Simulation summary

According to B3LYP, Mg2Pb (space group Fm-3m) has a bulk modulus of 39 GPa. In experiments on it, the bulk modulus is 38.6 GPa. According to HSE06 with spin-orbit coupling, jeppeite (K₂Ti₆O₁₃) (r2SCAN-optimized structure) has a computed band gap of 4.49 eV. In experiments on it, the band gap is 3.5 eV (powder). At the r2SCAN0 level, tetragonal La₁₀OSe₁₄ (space group I4₁/acd, no. 142) (based on the r²SCAN-rVV10 crystal structure) shows a computed band gap of 3.21 eV. According to HSEsol, monoclinic BaTe₄O₉ (space group C2/c, no. 15) (remark: of the electrons alone, at long wavelengths) has a refractive index of 1.99 and a birefringence of 0.169.